Computed values

Compound & Symmetry & Method & Remark & Total magnetic moment per atom [μB/atom] \\
\hline
tetragonal Al1 Au2 Re1 Si1 & #129 & r²SCAN & - & 0.00 \\
CsKBi2Nb2WO12 & C2 & r²SCAN & - & 0.00 \\
rhombohedral Ba6 O1 & #148 & r2SCAN+rVV10 & - & 0.11 \\
monoclinic Ag23 As7 B1 Ga1 S32 & #8 & r2SCANh & - & 0.00 \\
monoclinic B1 Na1 O4 Si1 & #14 & r²SCAN & - & 0.00 \\
orthorhombic N2 O1 Si2 & #36 & GGA-PBEsol & - & 0.00 \\
trigonal Ba3 Hg1 Mn2 O24 S6 & #149 & r2SCAN+U & the magnetic order is undecided & 0.28 \\
Rb4Mo14N21 & P-6 & r²SCAN & - & 0.00 \\
rhombohedral Cr1 O3 Rh1 & #148 & r2SCAN+U & - & 0.00 \\
rhombohedral Lu2 Se3 & #166 & r2SCAN+D4 & - & 0.00 \\
tetragonal Ge1 K4 Pd2 S24 Si9 & #85 & r²SCAN & - & 0.00 \\
FeB-type TiB & - & r²SCAN & - & 0.00 \\
tetragonal Gd1 Mg1 Sn1 & #139 & r²SCAN & - & 0.00 \\
orthorhombic Fe1 Re1 Sb1 V3 & #38 & r²SCAN & - & 0.09 \\
monoclinic Ag3 Al4 Li1 Mg4 O16 Zn4 & #12 & r²SCAN & - & 0.00 \\
triclinic Ir1 P3 Si5 & #1 & r²SCAN & - & 0.00 \\